First-principles data

TaRuCoAl [P4mm, #99] by r²SCAN => lowest optical phonon frequency at Γ (imaginary shown as negative) 144.1 cm^-1